Computed values

crystal; system; method; remark; result
HexSH adsorbed on amorphous SiO2 with 4.1 Si-CH3 per nm²; molecular adsorption, coverage 0.69 nm⁻²; r²SCAN+rVV10; one small patch, and a learned potential made the glass; shortest nonbonded distance from adsorbate H to surface H 2.09 Å
HCl on the fully Si–H terminated Si(110) surface; molecular adsorption, coverage 0.80 nm⁻²; r²SCAN+rVV10; -; "shortest nonbonded distance from adsorbate H to surface H 1.86 Å; largest change in Cl-H bond length on adsorption 0.009 Å"